DFT results

Crystal	System	Functional	Minimum S-Hf distance between adsorbate S and surface Hf [angstrom]	Shortest H-bond distance r(H···O), adsorbate S-H donor [angstrom]	Largest Δd(S-H) on adsorption [angstrom]
adsorbed H2S on the hydroxylated (001) surface of monoclinic HfO2, with 7.6 bridging OH groups per nm²	molecularly adsorbed at 0.95 per nm²	r²SCAN+rVV10	2.87	2.07	0.015